[PET-OMat-S (machine-learned potential)] L21 TiCo2Ge, +2% (110) biaxial strain (remark: without LO-TO splitting): highest optical phonon frequency at Γ = 246 cm-1
[MACE-MPA-0 (machine-learned potential)] Ti2W2GeSi in P4mm: formation energy = -0.40 eV/atom
[r²SCAN] erbium indium oxide Er3InO in Pm-3m, No. 221: formation energy = -1.84 eV/atom
[MACE-MPA-0 (machine-learned potential)] Sr2As2O2Te2Se in C2/m, No. 12: formation energy = -1.41 eV/atom
[HISS] KGaGeSe3S in P1, No. 1: volume = 28.7 Å3/atom
[GGA-PBEsol] Cs3BO3 in P6_3/m, No. 176: harmonic average of the effective mass of holes over crystal directions = 4.909 m0, shear modulus (VRH average) = 4.47 GPa, Young's modulus (Voigt–Reuss–Hill average) = 11.71 GPa, elastic stiffness c11 = 16.69 GPa, elastic stiffness c12 = 9.05 GPa
[HISS] In4NPAs2 in R3m: computed band-gap energy = 0.00 eV
[LAK] Co-Cu-Sn compound CoCuSn4 in P4/mmm, No. 123: formation energy = 0.22 eV/atom
[GGA-PBEsol] Rb2PdSSe in Imm2: elastic-constant Debye temperature T_D = 199.7 K
[HSE06] lanthanum manganese bismuth oxide LaMnBiO6 in P312, No. 149 (remark: not the ground state): volume = 13.7 Å3/atom
[AM05] AgInC4P2N2 in Cmm2, No. 35: computed minimum direct band gap = 3.311 eV
[optPBE-vdW] sodium scandium bismuth oxide NaSc2BiO6 in R3, No. 146, at 8 gigapascals (remark: without LO-TO splitting): highest optical phonon frequency at Γ = 668 cm-1
[HSE06] scandium indium telluride ScInTe2 in R-3m, No. 166: computed band-gap energy = 0.00 eV
[GGA-PBEsol] Hf-Co compound Hf5Co3 in P4/mmm, No. 123: polycrystalline transverse sound velocity = 2.106 km s⁻¹, elastic-constant Debye temperature T_D = 275.8 K
[r²SCAN] barium calcium cadmium sulfide BaCaCdS3 in Cmcm, No. 63: frequency of the lowest Γ-point optical mode (negative values denote imaginary frequencies) = 38.45 cm-1, mean high-frequency relative permittivity = 4.892, directionally averaged long-wavelength refractive index = 2.212
[BLYP] AuGeSb in P2_13, No. 198, constrained to the AuSnSb lattice: N(E) within ~0.4 eV of E_F = 0.491 states/eV per atom